Computed values

| Formula | Symmetry | Case | Functional | Remark | Result |
|---|---|---|---|---|---|
| ZrTi2SnSe8 | C2/m | sheet, 2 layers | r2SCAN+D3(BJ) | - | cleavage energy 0.38 J/m² |
| WNbSe4 | Cm | - | rev-vdW-DF2 | - | cell volume per atom 21.1 Å^3/atom |
| AlB2-type ZrB2 | P6/mmm | Ce substituting for Zr, 1 in 8 | HSE06 | - | ΔE_sub 2.34 eV |
| Al4Ag5 | I4/mmm | - | PBEsol | - | density of states within about 0.4 eV of the Fermi energy 0.338 states/eV per atom |
| YPtNi | P-62m | - | PET-OMat-S (machine-learned potential) | - | polycrystalline shear modulus in the Voigt-Reuss-Hill approximation 43.45 GPa; isotropic Young's modulus in the Voigt–Reuss–Hill (VRH) scheme 117.1 GPa; stiffness matrix element C11 180.7 GPa; stiffness matrix element C12 107.5 GPa; stiffness matrix element C13 97.40 GPa; stiffness matrix element C33 185.2 GPa |
| Pt5Se9Te | P3m1 | neutral Se vacancy (site 6 of 9), 60-atom cell, from the pure elements | MS-B86bl | doubtful: it includes the strain energy of another functional's geometry | defect formation energy 1.65 eV |
| Nb4Sr2Ba3O15 | P3m1 | - | HSE06 | - | heat of formation -3.07 eV/atom |
| SnCsSb | P6_3mc | Si replacing Sb (SiSb), 1 of 8 replaced | r²SCAN | doubtful: the moment doesn't fit the electron count, so bands are partly filled on this k-mesh | net spin magnetization integrated over the cell 0.891 μ_B; largest on-site spin moment 0.109 μ_B |
| CoCu2Sr2O2S2 | I4/mmm | Ni replacing Cu (NiCu), 1 of 8 replaced | LDA | - | density of states within about 0.4 eV of the Fermi energy 0.525 states/eV per atom; spin polarisation near the Fermi level -63.91 %; net spin magnetization integrated over the cell 8.835 μ_B; largest on-site spin moment 1.677 μ_B |
| ZnAg2Sr | R3m | neutral H interstitial defect (H_i), supercell size: 32 atoms | HSE06 | - | density of states within about 0.4 eV of the Fermi energy 0.362 states/eV per atom |
| Ni4MgCa2Sb3 | P-4m2 | - | PBEsol | - | a 4.276 Å; lattice parameter c 10.25 Å |
| ULi2N2 (11-20) | P-3m1 | slab thickness = 3.4 Å | HSE06 | - | largest on-site spin moment 1.257 μ_B |